Computed values

| crystal | symmetry | method | theoretical band gap [eV] |
|---|---|---|---|
| VPt | P4/mmm | HSE06 | 0.0 |
| Cd3Zn2Se3STe | Cm | HSE06 | 1.3 |